Simulation summary

Compound  Symmetry  System  Theory  Remark  Result
HfPTe  C2/m, monoclinic  -  r2SCAN+SOC  -  electronic DOS in a window of about ±0.4 eV centered on the Fermi energy 0.134 states/eV per atom
Cd4Al15GeAs16S4  R3m, rhombohedral  -  r2SCAN meta-GGA  -  lattice constant a 8.075 angstrom; lattice constant c 49.69 angstrom
Ti3Mo2Co(110) slab  P4/mmm, tetragonal  8.7 Å film  DFT (PBEsol)  -  surface formation energy 2.4 J m-2
TiV5  P2/m  -  PET-OMAD-S (machine-learned potential)  -  VRH shear modulus G 21.31 GPa; Young's modulus (Voigt–Reuss–Hill average) 61.04 GPa; Voigt-Reuss-Hill Poisson ratio ν_VRH 0.432; polycrystalline longitudinal elastic wave velocity v_l 5.354 km/s; v_t (polycrystal) 1.852 km/s; Debye temperature from elastic constants 263.4 K
Zr4Zn2S(100) slab  C2/m, monoclinic  8.9 Å film  DFT-LDA  doubtful: it includes the strain energy of another functional's geometry  surface formation energy 2.2 J m-2
Ga2BiSbO8  Cmmm, orthorhombic  -  HISS  -  computed HOMO-LUMO energy gap ΔE_HL 2.632 eV
MgRuO4  -  (001) film, about 8 Å thick ({101} on the underlying tetragonal axes), with Se for the outermost O  DFT-LDA  -  electron work function 5.8 eV
Ta5NbRh2  P-4m2  W substituting for Nb, 1 in 4  HSE06 hybrid DFT  -  substitution energy 0.7 eV
hexagonal WSi2  -  substitutional Mo on the Si site, 1 in 18  r2SCAN meta-GGA  -  computed HOMO-LUMO energy gap ΔE_HL 0.000 eV
Ba2V3O9  P21, monoclinic  -  PBEsol+DMFT  -  long-time d-shell moment in the paramagnet (maximum over sites) 0.995 Bohr magnetons; instantaneous d-shell moment (maximum over sites) 1.579 Bohr magnetons
Zn2GeSiN4  Pm, monoclinic  neutral antisite N on the Zn sublattice (4-fold site), 32-atom cell  optB88-vdW  -  M_tot per cell 1 Bohr magnetons; largest atomic spin magnetic moment 0.410 Bohr magnetons
Fe8CoNi  P3m1, trigonal  -  EAM (force field)  -  VRH shear modulus G 30.97 GPa; Young's modulus (Voigt–Reuss–Hill average) 85.27 GPa; c11 163.6 GPa; c12 131.4 GPa; c13 54.96 GPa; c33 227.3 GPa